First-principles data

With r2SCAN, we obtain for antipolar orthorhombic (Pbca) HfO2 with C on 6.25% of the cation sites (stress-free, one quasi-random Hf30C2O64 cell) (remark: not checked against measurements) a calculated E_g (counting any defect levels) of 4.4 eV.
Calculations on layered hexagonal (held flat) Al0.83Sc0.17N with Y on 16.7% of the cation sites (stress-free, one quasi-random Al32Sc8Y8N48 cell) with HSE06 on r2SCAN+rVV10 geometries (remark: this method missed its lab check) yield a calculated E_g (counting any defect levels) of 2.7 eV.